{"compound": "one adsorbed C atom on an Mo(211) substrate", "method": "r2SCAN+rVV10", "remark": "the slab's magnetism may be an artefact", "dTS(ad–Mo), shortest, lowest-barrier hop [angstrom]": 1.91, "height above the topmost atom of the clean surface at the saddle point of the lowest-barrier hop [angstrom]": 0.65, "Bader charge at the saddle point of the lowest-barrier hop [e]": -1.10, "absolute value of the Hirshfeld-projected spin moment on the adatom, easiest-hop TS [μB]": 0.01}